Calculated properties

Task: estimate the RPBE result for Cd1 S1 [P63mc] (wurtzite, uniaxial tension along [2-1-10], all other stress components relaxed).
Answer: true tensile stress (at 1% tensile strain) 0.48 GPa, true tensile stress (at 2.5% tensile strain) 1.16 GPa, true tensile stress (at 5% tensile strain) 2.26 GPa, true tensile stress (at 7.5% tensile strain) 3.24 GPa, true tensile stress (at 10% tensile strain) 4.10 GPa and true tensile stress (at 12.5% tensile strain) 4.84 GPa

Task: estimate the r2SCAN result for Ge1 Te1 [R3m] (polar rhombohedral structure, uniaxial tension along [10-11], other stresses relaxed).
Answer: true tensile stress (at 1% tensile strain) 0.29 GPa, true tensile stress (at 2.5% tensile strain) 0.66 GPa, true tensile stress (at 5% tensile strain) 1.05 GPa, true tensile stress (at 7.5% tensile strain) 1.30 GPa, true tensile stress (at 10% tensile strain) 1.51 GPa and true tensile stress (at 12.5% tensile strain) 1.63 GPa

Q: What does RPBE give for Ni3 Si1 [Pm-3m] (L1_2 phase, under uniaxial tensile stress along [111]) (remark: past the first instability in r2SCAN)?
A: The true tensile stress (at 10% tensile strain) is 21.6 GPa, the true tensile stress (at 12.5% tensile strain) is 24.5 GPa, the true tensile stress (at 15% tensile strain) is 26.5 GPa, the true tensile stress (at 17.5% tensile strain) is 27.7 GPa, the true tensile stress (at 20% tensile strain) is 28.3 GPa and the true tensile stress (at 22.5% tensile strain) is 28.5 GPa.

Task: estimate the r2SCAN result for Mo3 Si1 [Pm-3n] (Cr3Si-type, uniaxial tension along [110], other stress components relaxed) (remark: past the first instability in r2SCAN).
Answer: true tensile stress (at 20% tensile strain) 31.3 GPa, true tensile stress (at 22.5% tensile strain) 31.8 GPa, true tensile stress (at 25% tensile strain) 32.1 GPa, true tensile stress (at 27.5% tensile strain) 32.0 GPa, true tensile stress (at 30% tensile strain) 31.7 GPa and true tensile stress (at 32.5% tensile strain) 31.2 GPa

Q: What does PBEsol give for ordered N-for-Si substitution (1 per 16 Si sites) in Si [Fd-3m] (Si15N (R3m), uncharged cell, stretched in the [111] direction with all other strains free to relax) (remark: the cell distorts with no load, and only one orientation of that was followed)?
A: The true tensile stress (at 1% tensile strain) is 1.15 GPa, the true tensile stress (at 2.5% tensile strain) is 3.07 GPa, the true tensile stress (at 5% tensile strain) is 6.25 GPa, the true tensile stress (at 7.5% tensile strain) is 9.24 GPa, the true tensile stress (at 10% tensile strain) is 11.9 GPa and the true tensile stress (at 12.5% tensile strain) is 14.1 GPa.

Q: What does PBEsol give for ordered In-for-W substitution (1 per 16 W sites) in W [Im-3m] (W15In (Pm-3m), neutral cell, [100] uniaxial tension with lateral and shear stresses relaxed)?
A: The true tensile stress (at 15% tensile strain) is 22.0 GPa, the true tensile stress (at 17.5% tensile strain) is 21.9 GPa and the true tensile stress (at 20% tensile strain) is 17.6 GPa.

Task: estimate the RPBE result for GaSb [F-43m] (in uniaxial strain normal to (100), lateral lattice held).
Answer: true tensile stress (at 18% tensile strain) 8.53 GPa, true tensile stress (at 21% tensile strain) 9.20 GPa, true tensile stress (at 24% tensile strain) 9.68 GPa, true tensile stress (at 27% tensile strain) 10.0 GPa, true tensile stress (at 30% tensile strain) 10.2 GPa and true tensile stress (at 33% tensile strain) 10.3 GPa

Q: What does RPBE give for NbN [Fm-3m] (under a constant hydrostatic pressure of 8 GPa, in tension along [111], other stresses relaxed, stress and strain counted from the hydrostatic state) (remark: in r2SCAN the structure is unstable, or nearly so, even before it's strained)?
A: The true tensile stress (at 60% tensile strain) is 96.0 GPa.

Task: estimate the PBEsol result for ordered Y-for-Cu substitution (1 per 16 Cu sites) in Cu [Fm-3m] (Cu15Y (neutral, Im-3m), loaded in tension along [110] with the transverse and shear stresses relaxed).
Answer: true tensile stress (at 1% tensile strain) 1.06 GPa, true tensile stress (at 2.5% tensile strain) 2.19 GPa, true tensile stress (at 3.8% tensile strain) 2.75 GPa, true tensile stress (at 4.4% tensile strain) 2.95 GPa, true tensile stress (at 5% tensile strain) 3.09 GPa and true tensile stress (at 6.1% tensile strain) 3.14 GPa

Task: estimate the PBEsol result for an ordered alloy with O on 1 of 16 Ge sites in Ge [Fd-3m] (neutral Ge15O cell of symmetry Imm2, in tension along [111], other stresses relaxed) (remark: the cell distorts with no load, and only one orientation of that was followed).
Answer: true tensile stress (at 15% tensile strain) 10.1 GPa, true tensile stress (at 15.6% tensile strain) 10.3 GPa, true tensile stress (at 15.9% tensile strain) 10.2 GPa, true tensile stress (at 16.2% tensile strain) 10.3 GPa and true tensile stress (at 17.5% tensile strain) 10.4 GPa

Q: What does PBEsol give for ordered Al-for-Ti substitution (1 per 8 Ti sites) in N1 Ti1 [Fm-3m] (neutral Ti7AlN8 cell of symmetry Fm-3m, in tension along [100], other stresses relaxed)?
A: The true tensile stress (at 1% tensile strain) is 5.44 GPa, the true tensile stress (at 2.5% tensile strain) is 12.3 GPa, the true tensile stress (at 5% tensile strain) is 21.3 GPa, the true tensile stress (at 7.5% tensile strain) is 27.7 GPa, the true tensile stress (at 10% tensile strain) is 32.1 GPa and the true tensile stress (at 12.5% tensile strain) is 34.1 GPa.

Task: estimate the r2SCAN result for Al1 As1 [F-43m] (uniaxial strain ε_zz, z ⊥ (100), ε_xx = ε_yy = ε_xy = 0).
Answer: true tensile stress (at 36% tensile strain) 24.8 GPa, true tensile stress (at 39% tensile strain) 24.7 GPa, true tensile stress (at 42% tensile strain) 24.4 GPa and true tensile stress (at 45% tensile strain) 23.8 GPa

Task: estimate the PBEsol result for W5Si3 [I4/mcm] (W5Si3-type structure, in tension along [001], other stresses relaxed) (remark: past the first instability in r2SCAN).
Answer: true tensile stress (at 22.5% tensile strain) 30.3 GPa, true tensile stress (at 25% tensile strain) 31.2 GPa, true tensile stress (at 27.5% tensile strain) 31.9 GPa, true tensile stress (at 30% tensile strain) 32.5 GPa, true tensile stress (at 32.5% tensile strain) 33.1 GPa and true tensile stress (at 35% tensile strain) 33.6 GPa

Q: What does RPBE give for Ru1 Si1 [Pm-3m] (relaxed [111] tensile loading at a fixed hydrostatic pressure of −2 GPa, stress and strain measured from equilibrium at that pressure) (remark: past the first instability in r2SCAN)?
A: The true tensile stress (at 7.5% tensile strain) is 11.0 GPa, the true tensile stress (at 10% tensile strain) is 13.3 GPa, the true tensile stress (at 12.5% tensile strain) is 14.9 GPa, the true tensile stress (at 15% tensile strain) is 16.0 GPa, the true tensile stress (at 17.5% tensile strain) is 16.6 GPa and the true tensile stress (at 20% tensile strain) is 17.0 GPa.

Q: What does RPBE give for MoSi2 [P6222] (C40 structure, in tension along [2-1-10], other stresses relaxed) (remark: treated as a metal, though r2SCAN gives it a small gap)?
A: The true tensile stress (at 1% tensile strain) is 3.43 GPa, the true tensile stress (at 2.5% tensile strain) is 8.04 GPa, the true tensile stress (at 5% tensile strain) is 14.5 GPa, the true tensile stress (at 7.5% tensile strain) is 19.7 GPa, the true tensile stress (at 10% tensile strain) is 23.5 GPa and the true tensile stress (at 12.5% tensile strain) is 26.0 GPa.

Q: What does optB88-vdW give for S2 Zr1 [P-3m1] (1T, tension along [0001], other stresses relaxed)?
A: The true tensile stress (at 1% tensile strain) is 0.34 GPa, the true tensile stress (at 2.5% tensile strain) is 0.76 GPa, the true tensile stress (at 5% tensile strain) is 1.25 GPa, the true tensile stress (at 7.5% tensile strain) is 1.51 GPa, the true tensile stress (at 10% tensile strain) is 1.64 GPa and the true tensile stress (at 12.5% tensile strain) is 1.69 GPa.